Computed values

Formula & Case & Method & Remark & EB(O 1s) (adsorbate-free surface E_vac = 0, calibrated to one experimental line) [eV] & Oxygen 1s core-electron binding energy shift (ΔCEBE) from the same level in the substrate [eV] & Initial-state contribution to the O 1s core-level shift relative to the substrate peak [eV] & Final-state contribution to the O 1s core-level shift relative to the substrate peak [eV] \\
\hline
(101) face of alpha-cristobalite SiO2 carrying 4.9 hydroxyls per square nanometre as single silanols & surface O atom (bonded to H and Si, and to Mo of the adsorbate; donating an H bond to O; 0.3 Å below the adsorbate-free surface's top heavy atom) beside the adsorbed product of the step Mo(CO)6 → Mo(CO)5* + CO, adsorption density 0.61 nm⁻² & r²SCAN ΔSCF on r²SCAN+rVV10 geometries & its lab check passed, but had no case like this; the product may have lower forms & 538.86 & 0.89 & 0.88 & 0.01 \\